Calculated properties

1. gaseous OsMe2, name: dimethylosmium: binary-encounter-Bethe (BEB) theory on Hartree-Fock orbitals with an ωB97M-V threshold (remark: not checked against measurements; Hartree-Fock's electronic state may differ from DFT's) total ionization cross section at an incident electron energy of 50 eV 12.0 Å², total ionization cross section at an incident electron energy of 70 eV 12.5 Å², total ionization cross section at an incident electron energy of 100 eV 12.0 Å², total ionization cross section at an incident electron energy of 200 eV 9.44 Å², total ionization cross section at an incident electron energy of 500 eV 5.52 Å², total ionization cross section at an incident electron energy of 1000 eV 3.34 Å²
2. gas-phase ion-pair dissociation e⁻ + RuClBr → RuBr⁺ + Cl⁻ + e⁻: r2SCAN-D4//ωB97X-D3(BJ) (remark: not checked against measurements) Eth (thermochemical, 0 K) 8.52 eV